First-principles data

## Ge<sub>2</sub>CO<sub>2</sub> [I-4m2, no. 119]
LDA results
mean atomic volume: 11.4 Å^3/atom

## CoAs<sub>2</sub> [P2<sub>1</sub>/c, no. 14]
r2SCANh results
remark: doubtful: the step to a band edge, which was taken from another method's bands, may not hold here
calculated minimum direct energy gap: 0.758 eV
expt.: band gap 0.35 eV (thermal gap, approximate)